With DFT-r2SCAN, we obtain for Ba2SrTeO6 [C2/m] a hole mass (at 5° from a) of 3.4 m_e, a hole mass (at 5° from the normal to the ab plane) of 4.5 m_e and a hole mass (along b) of 4.9 m_e.
Calculations on orthorhombic RbGaH2 [Pnma, #62] with DFT-r2SCAN yield a hole mass (along b) of 0.098 m_e, a hole mass (along c) of 4.8 m_e and a hole mass (along a) of 6.1 m_e.
With r2SCAN+rVV10, we obtain for rhombohedral FrRb2Ag3P2 [R-3m, #166] a hole mass (in the ab plane) of 0.84 m_e and a hole mass (along c) of 1.1 m_e.
With r2SCAN+U, we obtain for triclinic MgV2O4 [P-1, #2] a hole mass (at 11° from [1−10]) of 1.8 m_e, a hole mass (at 16° from the normal to the ab plane) of 12 m_e and a hole mass (at 29° from [11−1]) of 31 m_e.
With DFT-r2SCAN, we obtain for monoclinic Sr2IrNbO6 [C2/m, #12] a hole mass (along c) of 1.7 m_e, a hole mass (along b) of 1.8 m_e and a hole mass (normal to the bc plane) of 4.0 m_e.
Calculations on Ho4N2S3 [C2/m] with DFT-r2SCAN yield a hole mass (at 9° from the normal to the ab plane) of 0.33 m_e, a hole mass (along b) of 1.2 m_e and a hole mass (at 9° from a) of 3.6 m_e.
Calculations on hexagonal Ba2Mg2Sb2O [P6_3/mmc, #194] with r2SCAN+rVV10 yield a hole mass (in the ab plane) of 0.44 m_e and a hole mass (along c) of 1.2 m_e.
With r2SCAN+rVV10, we obtain for LiTeO2Br [P21/m] a hole mass (along b) of 0.89 m_e, a hole mass (at 14° from c) of 0.96 m_e and a hole mass (at 14° from the normal to the bc plane) of 2.5 m_e.
Calculations on monoclinic HfMoO4 [C2/m, #12] with r2SCAN+U yield a hole mass (at 13° from c) of 1.6 m_e, a hole mass (along b) of 4.0 m_e and a hole mass (at 13° from the normal to the bc plane) of 4.7 m_e.
With DFT-r2SCAN, we obtain for triclinic ZnGa3ON3 [P1, #1] a hole mass (along a) of 0.33 m_e and a hole mass (normal to the ac plane) of 2.5 m_e.
With DFT-r2SCAN, we obtain for monoclinic Cs2YPu3O12 [C2/m, #12] a hole mass (at 26° from the normal to the ab plane) of 3.9 m_e, a hole mass (along b) of 6.5 m_e and a hole mass (at 5° from [10−1]) of 21 m_e.
Calculations on CsAg2NbBr8 [P-1] with r2SCAN+rVV10 yield a hole mass (at 16° from b) of 0.41 m_e, a hole mass (at 13° from [111]) of 2.1 m_e and a hole mass (at 16° from [10−1]) of 18 m_e.